Q: What does HSE06 (relaxed in HSE06) give for the O-site F dopant in a-InGaZnO4 (at an O site originally bonded to In at 2.06 Å, Zn at 2.16 Å, In at 2.21 Å, In at 2.24 Å, Fermi level at the conduction band minimum, against ½F2 and ½O2) (remark: a learned potential made the glass; not checked against measurements; one site in one model)?
A: The formation energy (charge +1) is -0.90 eV.

Task: estimate the optB88-vdW//rev-vdW-DF2 result for the reaction cyclo[C(CHCH2)CHCHCHCH]* + O* → cyclo[C(CHCH)CHCHCHCH]* + OH* on Ru(10-11) (remark: not checked against measurements).
Answer: reaction energy (each species adsorbed separately) 0.37 eV